Computed values

Within LAK on r2SCAN geometries, an O atom (bonded to 4 Zn; 3.09 Å from the defect) at an O vacancy holding one H (charge +1; as H on metal; the missing O was bonded to 1 In and 2 Zn; nearest metals Zn at 1.8 Å, In at 2.2 Å, Zn at 2.3 Å, In at 2.8 Å and Ga at 3.1 Å) in amorphous phase of InGaZnO4 (270 K/ps quench) (remark: such values missed their lab check; a learned potential made the glass; includes a lasting rearrangement of the glass) is found to have a NQCC C_Q for ¹⁷O of 3.77 MHz.